DFT results

compound  space group  case  functional  formation energy [eV per atom]
tetragonal SnMgO2  P4mm  -  PBE+D3(BJ)  -1.8
trigonal Ta2NbC3  P3  -  SevenNet-l3i5 (machine-learned potential)  -0.1
chalcopyrite copper aluminum selenide  I-42d  -  PET-OMat-S (machine-learned potential)  -0.6
monoclinic TiWTaC3  C2/c  -  PET-OMat-S (machine-learned potential)  -0.5
Y3MnB7  Cmcm  -  PBE  -0.6
monoclinic HfPd2NiSi4  Pm  -  r2SCAN  -0.4
tetragonal TmVSi2  I41/amd  -  PBE  -0.5
TaNb3P4  P1  P1 order with 44% unlike pairs  PBE  -1.0